Simulation summary

HfO6Rb2Te (Fm-3m) by r²SCAN => cell volume per atom 13 Å³/atom
C10H6F3LiN6 (P-1) by HSE06 => calculated smallest valence-to-conduction band separation at the same k-point 4.57 eV, calculated SOC-corrected band gap 4.57 eV